DFT (r2SCAN) run on InGaZnO4 in the amorphous phase, In atom (bonded to 6 O; 2.80 Å from the defect) at interstitial H (charge +1; as a hydroxyl; nearest metals Zn at 2.3 Å, Zn at 2.3 Å, Zn at 2.6 Å, Zn at 2.6 Å and In at 2.8 Å) (remark: such values missed their lab check, which had only other elements; a learned potential made the glass) finished: ¹¹⁵In quadrupolar coupling constant C_Q = -143 MHz, electric field gradient asymmetry parameter = 0.70